CuSb6O8(SO4)2 (space group P-1), (001) surface, ending in O over O and S, from the bulk band edges
functional: r2SCAN+rVV10
electron affinity (EA): 5.79 eV

Al<sub>8</sub>ZrC<sub>7</sub> (space group R-3m), dilute Rh solute
functional: r2SCAN
remark: it replaces C
ΔH<sub>sol</sub> at saturation: 2.56 eV
ΔV: 9.3 Å³ per solute atom

beryllium sulfide (BeS) (space group P6<sub>3</sub>mc), (11-20) surface, top layer BeS, then BeS
functional: r2SCAN
Δz of surface Be (positive away from the slab center): -0.38 angstrom
Δz of surface S (positive away from the slab center): 0.08 angstrom

Cu2HgSiS4 (space group Pmn21)
functional: r2SCAN
distance between the nearest silicon and sulfur atoms: 2.14 angstrom
distance between the nearest copper and sulfur atoms: 2.29 angstrom
distance between the nearest mercury and sulfur atoms: 2.54 angstrom

CuBi<sub>2</sub>SbO<sub>6</sub> (space group P2<sub>1</sub>/c), Bi-on-Cu antisite defect (Bi<sub>Cu</sub>), under the most favorable growth conditions for the defect
functional: r2SCAN with HSE06 band edges
remark: further charges may be stable
defect formation energy with E<sub>F</sub> halfway between the VBM and CBM: 1.68 eV

potassium chlorate (KClO<sub>3</sub>) (space group Pnma), (100) surface, top layer O, then Cl, from the bulk band edges
functional: HSE06
VBM depth below vacuum: 7.54 eV

sodium arsenide (Na<sub>3</sub>As) (space group P6<sub>3</sub>/mmc), (10-10) surface, top layer half a plane of Na, then Na<sub>2</sub>As, from the bulk band edges
functional: HSE06
VBM depth below vacuum: 2.95 eV

ordered ferroelectric HZO (space group Pc), As<sub>i</sub> diffusion, -1 charge state
functional: HSE06
migration energy along [0 0 1]: 0.64 eV